Simulation summary

crystal	symmetry	case	method	remark	result
BaCu4As2	Cmmm	at 10 GPa	GGA-PBEsol	without LO-TO splitting	highest zone-center phonon 288 cm-1
chalcopyrite ZnSnP2	I-42d	-1% biaxial strain in the (001) plane	GGA-PBEsol	-	strain normal to the (001) plane 0.983 %